* antiparallel bilayer of WSi2N4 midway between AbBcBbA BaAcAaB and AbBcBbA CbBaBbC stacking, sites lettered from the bottom, anions in capitals: HSE06-D3(BJ) on r2SCAN+rVV10 geometries (remark: not checked against measurements; sensitive to the layer spacing, which this method didn't relax) energy relative to AbBcBbA BaAcAaB stacking 49.73 meV per unit cell